Within r2SCAN+rVV10, BaBi5 (Cmmm) is found to have an imaginary part of the interband dielectric function at 3 eV of 11 and an imaginary part of the interband dielectric function at 5 eV of 4.4.
Within r2SCAN+rVV10, Nb3SeIBr3Cl3 (P3m1) is found to have an electron occupation of the 4p subshell per bromine atom of 5.3, a band center ε_4p − E_VBM of occupied Br states of -3.11 eV, an electron occupation of the 3p subshell per chlorine atom of 5.2 and a band center ε_3p − E_VBM of occupied Cl states of -4.73 eV.